When tetrakis(ethylmethylamido)hafnium adsorbed on a full inhibitor layer of ethanol (bound by EtOH + OH* → C2H5O* + H2O; 5.9 per nm²), less one molecule per cell, on amorphous HfO2 with 6.7 OH per nm² (1.19 nm² cell, gas at 10 Pa) is calculated with transition-state theory on ωB97M-V//r2SCAN+rVV10 (remark: not checked against measurements; crowded by its periodic images; one patch of a glass that a learned potential made; with estimated vibrations), the log10(equilibrium coverage) of the molecularly adsorbed species at 250 °C, as a fraction of sites and with reactions neglected is -6.5.